First-principles data

wurtzite gallium(III) nitride in P6₃mc, hexagonal, S_N-Cd_Ga pair, charge +1, spin 1/2, about C1 symmetry, nucleus: Ga with 4 N at 1.93 to 1.95 Å, 1.95 Å from the atom with the most spin, the lower in isotropic coupling's size of 2 such
functional: PBEsol on HSE06 geometries
⁶⁹Ga quadrupole coupling constant: 8.35 MHz
spin-up minus spin-down electron count in the atom's Voronoi cell: 0.000 electrons